Formula  System  Functional  Remark  Result
diamond cubic silicon  C_Si–Zn_Si pair, total spin moment of 2 μB in the 0 charge state and 1 μB in the -1 charge state  HISS  the spin is unsure; such values missed their lab check  relaxation energy (charge 0, from the geometry of charge -1) 0.19 eV; Huang Rhys factor (charge 0, from the geometry of charge -1) 7.9; effective phonon energy (charge 0, along the 0/-1 configuration coordinate) 24 meV; relaxation energy (charge -1, from the geometry of charge 0) 0.21 eV; Huang Rhys factor (charge -1, from the geometry of charge 0) 7.8; effective phonon energy (charge -1, along the 0/-1 configuration coordinate) 27 meV
gaseous Ir(PF3)⁺  triplet, cation of: (trifluorophosphine)iridium  r2SCAN-D4//ωB97X-D3(BJ)  the singlet is spin-contaminated, so the true gap is probably about twice this  electronic energy of the singlet relative to the triplet 0.23 eV
a-Si3N4 with 4.3 NH2/nm² and 4.3 NH/nm²  reaction [C6H4N3]* + Ru(EtCp)2 → EtCp* + [C6H4N3]Ru(EtCp) (Ru(EtCp)2 = bis(ethylcyclopentadienyl)ruthenium) at a full inhibitor layer of benzotriazole (bound by benzotriazole + NH2* → C6H4N3* + NH3; 3.4 per nm²), less one molecule per cell,, 1.16 nm² supercell, gas pressure 10 Pa  transition-state theory on r2SCAN+rVV10  not checked against measurements; from a constrained structure, not a true saddle; its edge-sharing tetrahedra may be unusually reactive; one patch of a glass that a learned potential made; the slab has a lower form; with estimated vibrations  log10 of the prefactor of the reaction from the adsorbed state in s⁻¹ (250 °C) 12.9; log10 of the rate constant of the reaction from the adsorbed state in s⁻¹ (250 °C) -39.1
Sr + Ru system (two neutral atoms in free space)  lowest electronic state identified  scalar-relativistic r2SCAN  -  highest occupied orbital energy (0.8 Å apart) -3.85 eV; highest occupied orbital energy (0.9 Å apart) -4.76 eV; highest occupied orbital energy (1 Å apart) -5.80 eV; highest occupied orbital energy (1.1 Å apart) -6.06 eV; highest occupied orbital energy (1.2 Å apart) -5.66 eV; highest occupied orbital energy (1.3 Å apart) -5.26 eV
B20 CoSi(001)/B20 CoSi(001) interface with 7.8 × 10¹⁴ C atoms/cm²  layers listed bottom to top, close-packed directions aligned  LDA + Landauer transport  the same calculation in r2SCAN missed its lab check on sharp joins of pure metals; an idealized interface; sensitive to the cell, as the crystal has few channels; its magnetic state is unsure; a lower structure may exist  specific resistance 41.0 fΩ m²; mean electron reflection probability 76.2 %; Landauer conductance per area 0.01860 ×10¹⁵ S/m²
amorphous InGaZnO4 generated with a cooling rate of 270 K/ps  O atom (bonded to 2 In and 1 Ga at 1.86 to 2.16 Å), defect-free quenched configuration #3  r²SCAN  such values missed their lab check; a learned potential made the glass  quadrupole coupling C_Q of ¹⁷O 5.46 MHz; field-gradient asymmetry η 0.60
m-ZrO2 (-111) slab in vacuum (P21/c, 6 cation layers)  bare, doped with 1 Ge for Zr per 44 Å² cell, dopants in the second cation layer  one-shot HSE06 on r2SCAN+rVV10 orbitals and geometries  the same calculation in r2SCAN+rVV10 missed its lab check  segregation energy from the film's middle (negative if favorable) -0.029 eV per Ge
non-crystalline In–Ga–Zn oxide with [In]:[Ga]:[Zn] = 4:2:3  Ga atom (with a share of the trapped electrons; neighbours O at 1.85, 1.85 and 1.87 Å; nearest metal In at 2.57 Å; 2.69 Å from the defect) at interstitial H (charge -1; as a hydroxyl; nearest metals Zn at 2.4 Å, Zn at 2.6 Å, Ga at 2.7 Å, In at 2.8 Å and In at 2.8 Å)  LAK ΔSCF on r2SCAN geometries  not checked against measurements; a learned potential made the glass; metals trap two of the electrons, and in HSE06 such forms are almost never as stable as charge +1; without the cell's charged background, about 0.2 eV higher per unit of positive charge  core-level Ga 2p binding-energy shift (relative to its element's mean in the defect-free film) -0.66 eV
monolayer ZrS2 on monolayer GaSe in antiparallel AbbA AcB stacking  stacking sequence read from the bottom up, capital letters denote anions, lattice-matched by strain  r2SCAN+rVV10  not checked against measurements  energy relative to AbbA BaC stacking 59.87 meV per unit cell; interlayer spacing between the facing atomic planes 3.741 Å; electrostatic potential step (vacuum above minus below) -122.5 mV
RuH(PF3)3(a) → RuH(PF3)2(a) + PF3(a) on the ruthenium (0001) surface  -  RPBE//rev-vdW-DF2  an earlier saddle may be higher  activation barrier from the adsorbed reactant 0.70 eV
non-crystalline In–Ga–Zn oxide with [In]:[Ga]:[Zn] = 5:1:6  O atom (neighbours Zn at 1.91 Å (which has 4 O), In at 2.15 Å (5 O), In at 2.35 Å (6 O), In at 2.43 Å (6 O); 2.79 Å from the defect) at an O vacancy (charge +2; the missing O was bonded to 2 In and 2 Zn; nearest metals Zn at 1.9 Å, In at 2.2 Å, In at 2.3 Å, Zn at 2.6 Å and Ga at 3.2 Å), broadening width 1 eV, energies corrected to reproduce the experimental peak in ZnO  r2SCAN with half a core hole  such values missed their lab check; a learned potential made the glass  onset of the O K-edge absorption (where the cross-section reaches 0.25 Mb) 530.86 eV; centroid of the O K-edge absorption (over 528 to 548 eV) 538.23 eV; peak energy of the O K-edge absorption (1st of 4 peaks) 533.5 eV; peak energy of the O K-edge absorption (2nd of 4 peaks) 536.6 eV; peak energy of the O K-edge absorption (3rd of 4 peaks) 538.5 eV; peak energy of the O K-edge absorption (4th of 4 peaks) 545.9 eV
free-standing HfO2 slab (parent phase: polar orthorhombic Pca21, orientation: (110), cation layers: 8)  polar axis along c, 3 H2O adsorbed on each surface per 36 Å² cell  PBEsol on r2SCAN+rVV10 geometries  not checked against measurements  energy relative to the bulk monoclinic (P21/c) phase and free H2O at 0 K -61.0 meV per cation; energy of the crystal that it was cut from relative to the bulk monoclinic (P21/c) phase 60.0 meV per cation